Simulation summary

Formula	Symmetry	System	Functional	Calculated smallest valence-to-conduction band gap at the same k-point [eV]
Be₂LiNaAs₂	P3̄m1	constrained to the NaLiBe₂P₂ lattice	DFT (LDA)	1.867
Cd₅MgSe₄Te₂	P31m	-	GLLB-SC	1.635